First-principles data

- Li2CuSbS4 (#7): r2SCAN hole effective mass mh* harmonically averaged over directions 0.956 m0
- Fe5Ag4Ni (#47): PBEsol+DMFT max. long-lived d moment (PM state) 2.599 Bohr magnetons, largest instantaneous d-shell magnetic moment 2.760 Bohr magnetons